Simulation summary

cubic diamond (C), Mg interstitial / DD-RSH-CAM (remark: the carriers may be the host's own; a lower state may be missing; this method missed its lab check on levels) / zero-phonon energy for electron capture at a centre of charge +2: 3.05 eV / lattice relaxation energy for electron capture by the +2 charge state: 1.35 eV / mean phonon energy ħω for electron capture at q = +2: 45 meV / lower limit of the Huang-Rhys parameter for electron capture at q = +2: 29.8 / classical energy barrier to non-radiative electron capture by the defect in charge state +2: 0.53 eV / free-to-bound emission peak (radiative electron capture, initial q = +2): 1.70 eV